Computed values

Ba2SnOS3 [Immm] was studied in PBEsol+U (remark: without LO-TO splitting), where its top optical phonon equals 495 cm⁻¹. Within PET-OMAD-S (machine-learned potential), Y3AlN [Pm-3m, No. 221] is found to have a shear modulus (Hill average) of 68.52 GPa, a Young's modulus (Hill average) of 163.3 GPa, an elastic constant C11 of 178.6 GPa, an elastic constant C12 of 43.16 GPa, an elastic constant C44 of 69.06 GPa and a Poisson's ratio (Hill average) of 0.192. MgCdSSe [R3m, No. 160] (-2.25% biaxial strain in the (0001) plane, other dimensions held) was studied in GLLB-SC, where its calculated band gap equals 2.77 eV. Within PBEsol, CaMg2S3 [C2/m] is found to have a volume of 19.0 Å³ per atom. Within HSE06, InGa6P7 [R3m] (+1% biaxial strain in the (0001) plane) is found to have a lowest optical phonon at the zone centre (negative if imaginary) of 42.74 cm⁻¹. Within ωB97X, SrZrN2 [P4/nmm, No. 129] is found to have a calculated smallest direct gap of 7.011 eV. Within WC, HfTaGa [P4/nmm, No. 129] is found to have a calculated band gap of 0.00 eV. WRu2Zn [P4/mmm, No. 123] was studied in HSE06, where its calculated band gap equals 0.00 eV. Ta2MoVS8 [Pmm2, No. 25] was studied in r2SCAN+rVV10, where its net moment equals 0.17 μB per atom. Within PBEsol, orthorhombic tridymite (SiO2) [C222_1, No. 20] is found to have a lowest optical phonon at the zone centre (negative if imaginary) of 40.85 cm⁻¹. In7As6Sb [R3m, No. 160] was studied in PET-OMAD-S+D3(BJ) (machine-learned potential), where its lowest optical phonon at the zone centre (negative if imaginary) equals 21.57 cm⁻¹, its mean lattice thermal conductivity at 300 K equals 7.631 W/(m K), its lattice thermal conductivity across the c axis at 300 K equals 8.157 W/(m K), its lattice thermal conductivity along the c axis at 300 K equals 6.578 W/(m K) and its mean lattice thermal conductivity at 300 K with a single isotope of each element equals 7.643 W/(m K). SmIr2Sn2 [I4/mmm, No. 139] was studied in TM, where its energy of formation equals -0.49 eV per atom.